{"compound": "ZrSiO4 (zirconium silicate)", "space_group": "I41/amd", "system": "nearest-neighbor V_O–F_O pair, in the q = -1 charge state", "method": "DFT-r2SCAN", "remark": "such values missed their lab check", "initial-state Si 2p core-level binding energy shift relative to the pristine crystal for an atom 1.4 Å from the defect center [eV]": -1.18, "average initial-state O 1s core-level shift (CLS, binding-energy scale) from pristine bulk for 2 atoms in the shell 2.5 Å from the defect center, lower in value of the shell's 2 environments [eV]": -0.40, "oxygen 1s initial-state chemical shift in binding energy, referenced to the perfect lattice and averaged over the 2 atoms in the higher-valued of 2 distinct sets lying 2.5 Å from the centre of the defect [eV]": -0.17, "initial-state O 1s BE shift vs. the perfect crystal (avg. of 2 atoms, 3.1 Å from defect center) [eV]": -0.26, "initial-state O 1s BE shift vs. the perfect crystal (avg. of 2 atoms, 3.8 Å from defect center) [eV]": -0.19, "initial-state O 1s BE shift vs. the perfect crystal (avg. of 3 atoms, 4.0 Å from defect center) [eV]": -0.19}